Calculations on F on O's site next to Ti on Hf's site in HfO2 [Pca21] (charge -1, spin 1, on the O site with 3 Hf at a mean 2.10 Å, about C1 symmetry, nucleus: O with 3 Hf at 2.10 to 2.16 Å and 1 Ti at 2.16 Å, 2.16 Å from the atom with the most spin) with HSE06 (remark: the electron may be partly the host's own) yield an isotropic ¹⁷O hyperfine coupling a of 2.37 MHz, an axial ¹⁷O hyperfine coupling b (A∥ = a + 2b) of 0.55 MHz, a quadrupole coupling eQVzz/h of ¹⁷O of -1.43 MHz, a field-gradient asymmetry η of 0.54, a net spin on the atom (in its Voronoi cell) of 0.033 electrons and a net s spin on the atom (in its PAW sphere) of -0.001 electrons. Calculations on a Ge dangling bond (backed by three O) with B in place of the Ge near the interface of GeO2 on Ge(001) (z = 3.6 Å into amorphous GeO₂, with z = 0 at interface 2) with HSE06 (remark: one site in one model; a nearby site is lower; a lower state of another sort isn't counted; not checked against measurements) yield a passivation reaction energy (negative if exothermic) exchanging atoms with α-rhombohedral B and Ge (Fermi level at mid-gap of Ge) of -3.57 eV.